Calculated properties

Calculations on olivine lithium zinc bromide with r2SCAN yield a B/G of 1.90, a longitudinal sound velocity of 3.05 km s⁻¹, a S-wave velocity V_S of 1.70 km s⁻¹, a v_m of 1.89 km s⁻¹, a Debye temperature T_D of 193 K and a κ_min of 0.42 W/(m·K).
Calculations on AlAuCe in Pnma with r2SCAN (remark: metallic, and in good metals electrons carry most of the heat) yield a B/G of 2.50, a longitudinal sound velocity of 3.61 km s⁻¹, a S-wave velocity V_S of 1.85 km s⁻¹, a v_m of 2.07 km s⁻¹, a Debye temperature T_D of 218 K and a κ_min of 0.51 W/(m·K).